When thermal ALD of Ru on Ru(0001) from Ru(acac)3, then N2H4 (doses: 10 Pa for 2 s then 100 Pa for 10 s, with 5 s purges, acac: acetylacetonate) is calculated with a mean-field microkinetic model on optB88-vdW//rev-vdW-DF2 (worse than guessing on published processes) (remark: this model missed its lab check; the model has no sink for the precursor's carbon, so any that stays limits growth; self-limited growth), the net Ru growth per cycle (300 °C) is 1.1 atoms/nm² and the net Ru growth per cycle (400 °C) is 1.0 atoms/nm².